DFT results

## in-plane diffusion of C in the Σ = 7 (321)[-111] symmetric tilt grain boundary of Au (fcc)
PBEsol results
remark: the same calculation in r2SCAN missed its lab check
segregation energy from the Au lattice interior, most stable bulk site as reference (negative = stable segregation): -0.95 eV